Calculated properties

PBEsol on HSE06 geometries predicts that an Al_Si-Ge_Si pair in 4H-SiC (4H polytype, charge 0, spin 1/2, on the hexagonal site of Si and the hexagonal site of Si, about C1 symmetry, nucleus: Ge with 4 C at 1.95 to 1.98 Å, part of the defect, 4.84 Å from the atom with the most spin) (remark: probably depends on the cell's size) has a quadrupole coupling eQVzz/h of ⁷³Ge of -10.5 MHz and a net spin on the atom (in its Voronoi cell) of 0.008 electrons.
HISS predicts that Sn on Hf's site next to interstitial H in monoclinic HfO2 (P21/c) (net spin 0 μB at charge +1 and 1 μB at charge 0) (remark: one charge is never the lowest (negative U); this method missed its lab check) has a transition level above valence band (+1/0) of 5.21 eV and a transition level below conduction band (+1/0) of 1.37 eV.
RPBE//rev-vdW-DF2 gives atomic F adsorbed on Rh(111) precovered with 9.9 F per nm² (1.01 nm² cell) (remark: the same calculation in rev-vdW-DF2 missed its lab check on clean surfaces) an adsorption energy (negative if bound) of -2.38 eV and a change in adsorption energy from the clean surface (positive if weaker) of 0.84 eV.
HSE06 on r²SCAN geometries gives an O atom (bonded to 2 Ga and 1 Zn; 3.45 Å from the defect) at an O vacancy (charge 0; the missing O was bonded to 2 In, 1 Ga and 1 Zn; nearest metals In at 1.7 Å, Zn at 1.9 Å, Ga at 2.1 Å, In at 2.7 Å and Zn at 3.7 Å) in amorphous In-Ga-Zn oxide (In:Ga:Zn = 2:1:3) (remark: such values missed their lab check; a learned potential made the glass) a quadrupole coupling C_Q of ¹⁷O of -4.12 MHz.
transition-state theory on HSE06-D3(BJ)//r²SCAN+rVV10 with a ωB97M-V cluster correction gives the reaction CH3(g) + H* → CH4(g) (abstraction by a radical) at a surface Ge atom on H-covered Ge(001)-2×1 (2.56 nm² cell) (remark: r2SCAN+rVV10 missed its lab check on barriers) a log10 of the rate of crossing the barrier in s⁻¹ (from the gas at 1 Torr, per free site, 300 °C) of 4.0, a log10 of the rate of crossing the barrier in s⁻¹ (from the gas at 1 Torr, per free site, 400 °C) of 4.0 and a log10 of the rate of crossing the barrier in s⁻¹ (from the gas at 1 Torr, per free site, 500 °C) of 4.1.
TASK on r²SCAN geometries gives Pmc21 MgZnO2 doped with 1.3×10^21 cm^-3 Hf on Mg sites (6.25% substitution) (ordered alloy supercell, periodic charge-neutral doping, pristine r2SCAN lattice constants, SOC not included) (remark: not checked against measurements) a shift of the valence band edge on doping (aligned at the host's cores) of -0.075 eV, a spectral weight kept by the valence band edge of 89 %, a share of the valence band edge on Hf of 0.2 %, a shift of the conduction band edge on doping (aligned at the host's cores) of -0.283 eV, a spectral weight kept by the conduction band edge of 99 % and a share of the conduction band edge on Hf of 2.3 %.
RPBE ΔSCF on r²SCAN+rVV10 geometries gives a C atom (bonded to 2 H, N and C; one of 2 alike) of intact adsorbed trimethyl(pyrrolidino)silane on bare W(110) (coverage 0.88 per nm²) (remark: its lab check passed, but had no case like this) a core-level C 1s binding energy (from the Fermi level, calibrated to one measured line) of 285.68 eV.
a mean-field microkinetic model on RPBE//rev-vdW-DF2 (worse than guessing on published processes) predicts that thermal ALD of HfSi on Si-terminated HfSi(210) (axes b < c < a) from Hf(CH3O)(MeCp)2(CH3), then SiH2I2 (doses: 10 Pa for 2 s then 100 Pa for 10 s, with 5 s purges) (remark: this model missed its lab check; the model has no sink for the precursor's carbon, so any that stays limits growth; no growth of HfSi; that may be false, as this functional puts deposition too far uphill) has a net Hf growth per cycle (100 °C) of 0.00 atoms/nm², a net Si growth per cycle (100 °C) of 0.00 atoms/nm², a net Hf growth per cycle (200 °C) of 0.00 atoms/nm², a net Si growth per cycle (200 °C) of 0.00 atoms/nm², a net Hf growth per cycle (300 °C) of 0.00 atoms/nm² and a net Si growth per cycle (300 °C) of 0.00 atoms/nm².
r2SCAN predicts that a Ga atom (bonded to 4 O; 3.45 Å from the defect) at an O vacancy holding one H (charge +1; as H on metal; the missing O was bonded to 1 In and 2 Ga; nearest metals Ga at 1.9 Å, In at 2.2 Å, Ga at 2.3 Å, Ga at 3.1 Å and Ga at 3.7 Å) in a-In-Ga-O (cation ratio In:Ga = 1:2) (remark: such values missed their lab check; a learned potential made the glass) has a quadrupole coupling C_Q of ⁷¹Ga of -10.0 MHz and a field-gradient asymmetry η of 0.63.
HSE06-D3(BJ)//r²SCAN+rVV10 predicts that the etch step (*N)SiF3 + FNO(g) → *N(NO) + SiF4(g) (FNO breaking the last Si-N back bond; once the site has reacted with 2 HF) on (0001) surface of β-Si3N4 terminated by NH2 (6.0 nm⁻²) and NH (6.0 nm⁻²) (1.50 nm² supercell) has a calculated gap of the thin slab with its surface states (before the step) of 4.50 eV, a highest occupied level of the slab (before the step, relative to vacuum) of -5.32 eV, a lowest unoccupied level of the slab (before the step, relative to vacuum) of -0.82 eV, a calculated gap of the thin slab with its surface states (after the step, with any gaseous product gone) of 3.87 eV, a highest occupied level of the slab (after the step, with any gaseous product gone, relative to vacuum) of -5.33 eV and a lowest unoccupied level of the slab (after the step, with any gaseous product gone, relative to vacuum) of -1.46 eV.
HSE06 predicts that a missing Si atom close to the Si3N4/Si(111) heterointerface (7.0 Å on the Si side of interface 1, site bonded to 4 Si atoms) (remark: one site in one model) has a net spin moment (charge state -1) of 1 μB, a shortest distance across the vacancy, Si-Si (charge state -1) of 2.92 Å and a largest Hirshfeld spin of one atom, on Si (charge state -1) of 0.24 μB.
r²SCAN+rVV10 gives CF2 on fluorinated wurtzite ZnO(0001) (5.6 bridging F/nm²) (molecular adsorbate, areal density 0.92 nm⁻²) (remark: not checked against measurements; the slab has an unscreened polarization field; a bond of the surface opens) an adsorption energy (negative if bound) of -2.31 eV.
HSE06-D3(BJ)//r²SCAN+rVV10 gives the ligand transfer O* + Hacac → O-H* + acac*, which hands acac to a top Ga atom (originally bonded to 3 O) on Ga2O3(010) (β phase, bare surface) (surface unit cell of 1.37 nm²) (remark: not checked against measurements; the surface is metastable, as it has a lower form) a reaction energy (from the separated reactants to the product, in the surface's lowest form found) of -3.82 eV.
HSE06 gives In_P in zinc blende InP (F-43m) (N↑ − N↓ equivalent to 2 μB at q = +2 and 3 μB at q = +1) (remark: the spin is unsure; such energies were too low in their lab check) a vertical emission energy if radiative (electron capture at charge +2) of 0.67 eV and a vertical photoionization energy (hole release from charge +2) of 0.68 eV.
PBEsol predicts that CoSi2 (Fm-3m) (CaF2-type, under pure shear stress on (110) along [001]) has a true shear stress (at 1.4% shear strain) of 1.34 GPa, a true shear stress (at 3.5% shear strain) of 3.28 GPa, a true shear stress (at 7% shear strain) of 6.00 GPa and a true shear stress (at 10.5% shear strain) of 7.86 GPa.
HSE06 predicts that Sc on Hf's site next to a vacancy of O in HfZrO4 (Pc) (on the O site with 2 Hf + 1 Zr neighbours at a mean 2.11 Å, net spin 1 μB at charge -2 and 0 μB at charge -3, in a metastable form at charge -2) (remark: the pair isn't bound at some charges; the host also self-traps holes; such values missed their lab check) has an emission width at 0 K (hole capture at charge -3) of 0.42 eV.